Computed values

formula	symmetry	theory	formation energy [eV/atom]
rhombohedral GeSn5C2	R3m, rhombohedral	PBE	0.63